First-principles data

crystal	space group	case	functional	remark	result	measured
tetragonal HfS₄V	I4̄	-	hybrid DFT (HSE06)	doubtful: it includes the strain energy of another functional's geometry	enthalpy of formation -1.06 eV/atom	-
LiMn2Rh3	P4/mmm	-	DFT (PBEsol)	-	optical reflectivity at a wavelength of 589 nm 62.71 %; real refractive index (589 nm) 3.229; k (589 nm) 4.093; real refractive index (193 nm) 0.852; k (193 nm) 2.078	-
LaCl3	P63/mmc	-	SevenNet-0 (machine-learned potential)	-	enthalpy of formation -2.37 eV/atom	LaCl3 (P63/m): formation enthalpy = -263.6 kcal/mol (298 K)
Pt5Mn	P4/mmm	-	DFT (PBEsol)	not the ground state	enthalpy of formation -0.11 eV/atom	-
TiMoReSe6	P3m1	-	PBEsol+SOC	-	DOS within ~0.2 eV of EF 0.464 states/eV per atom; maximum atom-resolved spin moment 0.173 μ_B; largest magnitude of the atomic orbital moment μL 0.081 μ_B	-
Ti4SnSb	P-6m2	-	mBEEF	-	volume 17.9 Å^3/atom	-
TaZn3	P-6m2	-	DFT (PBEsol)	-	volume 15.2 Å^3/atom	-
orthorhombic AlYZn	Imm2	-	hybrid DFT (HSE06)	-	calculated band gap 0.00 eV	-
tetragonal Al₅CoCu₃Ni	P4mm	-	MACE-MPA-0 (machine-learned potential)	-	shear modulus (VRH average) 53.78 GPa; VRH Young's modulus 143.6 GPa; elastic stiffness coefficient c11 188.4 GPa; elastic stiffness coefficient c12 125.1 GPa; elastic stiffness coefficient c13 130.7 GPa; elastic stiffness coefficient c33 163.2 GPa	-
trigonal Se₅TeTi₂Zr	P3m1	-	r2SCAN+rVV10	-	volume 24.3 Å^3/atom	-
orthorhombic CoMnNi₄	Pmmm	-	MACE-MPA-0 (machine-learned potential)	-	enthalpy of formation -0.01 eV/atom	-
tetragonal AuCuSn	I4/mmm	+3% biaxial strain in the (001) plane	DFT (r2SCAN)	-	lattice parameter a 4.244 Å; cell parameter along the c axis 12.38 Å; D_calc 11.29 g/cc; average nearest-neighbor distance ⟨dNN⟩ 2.678 Å; minimum first-shell distance around Cu 2.651 Å; longest center-to-vertex distance in the Cu coordination polyhedron 3.001 Å	-
tetragonal Hf₃NiRu₂	I4/mmm	I4/mmm order with 67% unlike pairs	DFT (PBEsol)	-	volume 16.3 Å^3/atom	-
orthorhombic Ag₂SeSiTe₂	Cmc2₁	+1.6% biaxial strain in the (100) plane	rMGGAC	-	calculated minimum direct energy gap 1.178 eV	-
monoclinic B₃CFeMn₃	Pm	+2.4% biaxial strain in the (001) plane	PET-OMat-S (machine-learned potential)	-	strain energy Es 11.77 meV/atom; average of the two in-plane principal stresses (tension taken as positive) 9.557 GPa	-
rhombohedral Cl₆CsI	R3̄	-	rSCAN	-	enthalpy of formation -0.79 eV/atom	-
MgZn3Se3Te	R3m	-	DFT (r2SCAN)	-	lattice parameter a 4.136 Å; cell parameter along the c axis 40.63 Å; D_calc 4.841 g/cc; average nearest-neighbor distance ⟨dNN⟩ 2.484 Å	-
2H-AlN	-	+3% shear strain between [1-100] and [11-20]	DFT-LDA	-	calculated minimum direct energy gap 4.266 eV	unstrained AlN (P63mc): band gap = 6.02 eV (298 K, direct)
trigonal In₂Ni₂Pd	P3m1	on the lattice of Ni2CuIn2	DFT (r2SCAN)	-	DOS within ~0.2 eV of EF 0.520 states/eV per atom; shear modulus (VRH average) 44.26 GPa; VRH Young's modulus 120.8 GPa; elastic stiffness coefficient c11 200.7 GPa; elastic stiffness coefficient c12 126.7 GPa; elastic stiffness coefficient c13 98.34 GPa	-
monoclinic P₂Pd₈Sb	C2/m	-	optPBE-vdW	-	DOS within ~0.4 eV of EF 0.424 states/eV per atom	-
orthorhombic FeGa₂	Fddd	-	DFT (PBEsol)	-	volume 12.7 Å^3/atom	-
orthorhombic Al₄Co₂Ir₃	Pmmm	on the lattice of Co2Cu3Al4	PBEsol+DMFT	-	largest long-lived d-shell local moment in the paramagnetic state 1.457 μ_B; maximum equal-time d-shell moment 1.827 μ_B; quasiparticle mass enhancement 4.407	-
monoclinic MgNa₄Se₆Si₂	C2	-2% uniaxial strain along [100]	hybrid DFT (HSE06)	-	longest center-to-vertex distance in the Si coordination polyhedron 2.305 Å; average transverse strain 0.482 %	-
tetragonal Ge₂SeSn₂Te₃	I4/mmm	-	DFT (PBEsol)	-	volume 27.4 Å^3/atom	-
orthorhombic Cu₂MnSe₄Si	Pmn2₁	-	PBEsol+DMFT	-	largest long-lived d-shell local moment in the paramagnetic state 4.774 μ_B; maximum equal-time d-shell moment 4.798 μ_B	-
tetragonal Al₄Au₃GeLa₂	P4̄m2	-1% uniaxial strain along [100]	vdW-DF-cx	-	DOS within ~0.2 eV of EF 0.386 states/eV per atom	-
tetragonal Au₅Cu₃	I4mm	at 8 GPa	DFT (PBEsol)	-	DOS within ~0.2 eV of EF 0.269 states/eV per atom	-
tetragonal Bi₂CdSn	P4/mmm	-	PET-OMat-S (machine-learned potential)	-	volume 29.3 Å^3/atom	-
hexagonal InPt₂	P6₃/mmc	+2% biaxial strain in the (0001) plane	MS0	-	volume 16.9 Å^3/atom	-
orthorhombic CS₂	Cmce	at 2 GPa	r2SCAN+rVV10	-	average electron effective mass 1.03 mₑ	-
IrCr2SbO8	Cmmm	on the lattice of IrCr2BiO8	MVS	doubtful	DOS within ~0.4 eV of EF 0.221 states/eV per atom; spin polarization near the Fermi level 91.67 %; maximum atom-resolved spin moment 2.744 μ_B	-
trigonal NbPt₄S₄Se₆	P3m1	-	HSE06+D3(BJ)	doubtful: it includes the strain energy of another functional's geometry	enthalpy of formation -0.55 eV/atom	-